formula  symmetry  functional  nearest neighbours (Cd–Cd) [Å]  nearest neighbours (Tm–Cd) [Å]
TmCd2  P6/mmm, no. 191  DFT-r2SCAN  2.81  3.29